CuAgB2S2Se2 [C2], +1.6% biaxial strain in the (010) plane
functional: r2SCAN
lattice constant a: 7.696 Å
lattice constant b: 8.964 Å
lattice constant c: 5.309 Å
density: 5.157 g/cm³
mean distance to the nearest neighbour: 2.110 Å
shortest distance from B to its first shell of neighbours: 1.936 Å

InGa2P3 [Cmc2_1, #36]
functional: DSH
calculated smallest direct gap: 2.247 eV

chalcopyrite cadmium germanium diphosphide
functional: r2SCAN
formation energy: -0.16 eV/atom
observed: formation enthalpy -97.2 kJ/mol, or -0.252 eV/atom

BaCaGeBi [Pmmm, #47], in the unit cell of BaCaSnBi
functional: r²SCAN+SOC
density of states within about 0.2 eV of the Fermi level: 0.516 states/eV per atom
mean Fermi velocity: 6.933 10⁵ m/s